DFT results

With DFT (PBE), we obtain for tetragonal ordered Ba0.5Sr0.5ZrO3 (space group P4/mmm) a V/N of 14.9 A^3/atom.
Calculations on orthorhombic SrSnO3 (space group Imma) with DFT-LDA yield an enthalpy of formation of -2.63 eV per atom.
Calculations on tetragonal La2ScAlO6 (space group I4/m) (-2% uniaxial deformation along [100]) with DFT (PBEsol) yield a harmonic mean of the directional hole effective masses of 0.996 m_0, an energy difference ΔE with respect to the unstrained lattice of 3.890 meV/atom and an applied uniaxial stress (σ > 0 for tension) of -5.094 GPa.
With MACE-MPA-0 (machine-learned potential), we obtain for rhombohedral CsMgCl3 (space group R-3m) (remark: without LO-TO splitting) a highest optical phonon frequency at Γ of 322 cm^-1.
Calculations on monoclinic ordered Al0.125In0.125Ga0.75P0.25As0.75 (space group Cm) (+0.75% [100]/[010] shear strain) with HSE06@PBE yield a calculated band gap E_g of 1.47 eV.
With DFT-LDA, we obtain for cubic Ti4C3N (space group Pm-3m) a density of states within about 0.2 eV of the Fermi energy of 0.223 states/eV per atom, a G_VRH of 215.9 GPa, a Young's modulus (Voigt–Reuss–Hill average) of 520.7 GPa, an elastic stiffness constant C11 of 624.8 GPa, an elastic stiffness constant C12 of 130.6 GPa and an elastic stiffness constant C44 of 197.2 GPa.
With LAK, we obtain for trigonal GePbCSn (space group P3m1) a density of states within about 0.2 eV of the Fermi energy of 0.535 states/eV per atom and a Fermi-surface average of v_F of 6.235 10⁵ m/s.
With r2SCAN meta-GGA, we obtain for monoclinic Ti3O5 (space group C2/m) (+0.5% (100) biaxial strain) a longest O bond length in the first coordination shell of 2.174 angstrom and a lattice strain perpendicular to the (100) planes of -0.540 %.